{"formula": "OsSiTe", "sg": "P2/m, no. 10", "xc": "HSE06", "calculated band gap [eV]": 0.00}
{"formula": "SbS2", "sg": "R-3m, no. 166", "xc": "r2SCAN", "calculated band gap [eV]": 0.00}